First-principles data

We ran r2SCAN meta-GGA on magnesium replacing silicon neighboring potassium in an interstitial position in alpha-quartz silica [P3221] (in the q = -1 charge state) and found that its Bader partial charge q on one oxygen atom lying 1.7 Å from the defect center is -1.58 e, its Bader partial charge q on one oxygen atom lying 1.8 Å from the defect center is -1.58 e, its Bader partial charge q on one oxygen atom lying 1.9 Å from the defect center is -1.59 e, its Bader partial charge q on one silicon atom lying 2.9 Å from the defect center is 3.21 e, its Bader partial charge q on one silicon atom lying 3.0 Å from the defect center is 3.21 e and its Bader partial charge q on one oxygen atom lying 3.0 Å from the defect center is -1.62 e.